First-principles data

## third transition state in the aqueous oxidation of the Si-Sb bond of SiH2(OH)-SbH2 (a cluster model of antimony-doped silicon) by H2O2 with F⁻, 3 further explicit waters, etchant at 1 mol/L, its parts already together, multistep oxidation; at this point: Sb-O forms, O-O breaks and 3 H transfers
ωB97M-V/SMD//B3LYP-D4 results
Wiberg index of the scissile Si–Sb bond to the leaving group: 0.05
central Si atomic charge (IAO): 1.35 e
IAO charge q(Sb) of the leaving atom: -0.52 e

## first intermediate in the aqueous cleavage of the Si-Sb bond of SiF3-SbH2 (a cluster model of antimony-doped silicon) by OH⁻, 3 further explicit waters, etchant at 1 mol/L, associative path; at this point: adduct
ωB97M-V/SMD//B3LYP-D4 results
Wiberg index of the scissile Si–Sb bond to the leaving group: 0.86
central Si atomic charge (IAO): 1.66 e
IAO charge q(Sb) of the leaving atom: 0.06 e
Wiberg bond order (WBO) of the new silicon–oxygen bond: 0.70

## second transition state in the aqueous oxidation of the Si-Sb bond of SiF3-SbH2 (a cluster model of antimony-doped silicon) by peracetic acid, 3 further explicit waters, etchant at 1 mol/L, multistep oxidation; at this point: Si-O forms, Sb-O forms, Si-Sb breaks, O-O breaks and H transfer
ωB97M-V/SMD//B3LYP-D4 results
Wiberg index of the scissile Si–Sb bond to the leaving group: 0.73
central Si atomic charge (IAO): 1.71 e
IAO charge q(Sb) of the leaving atom: 0.14 e
Wiberg bond order (WBO) of the forming silicon–oxygen bond: 0.04

## first intermediate in the aqueous cleavage of the Si-Sb bond of SiH2(OH)-SbH2 (a cluster model of antimony-doped silicon) by HF2⁻ with NH4⁺, 3 further explicit waters, etchant at 1 mol/L, its parts already together, associative path; at this point: adduct
ωB97M-V/SMD//B3LYP-D4 results
Wiberg index of the scissile Si–Sb bond to the leaving group: 0.94
central Si atomic charge (IAO): 0.92 e
IAO charge q(Sb) of the leaving atom: 0.09 e
Wiberg bond order (WBO) of the new silicon–fluorine bond: 0.38